When a neutral Sn vacancy in BiCuSe3Sn [P2_1/m] (simulation box of 24 atoms) is calculated with r2SCAN+rVV10 (remark: doubtful), the M_tot per cell is 0.444 Bohr magnetons and the largest on-site spin moment is 0.059 Bohr magnetons.
When FeNi5Pd2 [Pbam] is calculated with DFT-PBEsol, the unit cell dimension a is 5.083 Å, the unit-cell edge length b is 10.18 Å and the c is 3.605 Å.
We ran DFT-HSE06 on Mg2CoWO6 [R3] and found that its calculated widest DOS gap near the Fermi level E_F is 3.567 eV, its calculated highest occupied to lowest unoccupied eigenvalue gap is 3.567 eV and its largest on-site spin moment is 2.656 Bohr magnetons.
We ran AM05 on the ordered Sr0.5Ca0.5CuAs(11-20) surface [P-3m1] (slab thickness = 8.3 Å) (remark: doubtful: it includes the strain energy of another functional's geometry) and found that its surface energy γ is 1.07 J m-2.
When Ni3Sc2Si [P6_3/mmc] is calculated with DFT-r2SCAN, the E_f is -0.74 eV/atom.
We ran r2SCAN+rVV10 on the (110) surface of ScFeAl2 [P4/mmm] (8.3 Å film) and found that its net spin moment is 0.65 μ_B/atom.
When a Co substitutional on Cu (12-fold site) in Ag5Cu3 [C2/m] (1 in every 9 substituted) is calculated with BEEF-vdW (remark: doubtful), the density of electronic states g(E) within roughly 0.4 eV on either side of the Fermi level is 0.353 states/eV per atom.
We ran PET-OMat-S (machine-learned potential) on the CoNi5Pd2(0 0 1) surface [Immm] (slab thickness = 22.5 Å) and found that its surface energy γ is 2.26 J m-2.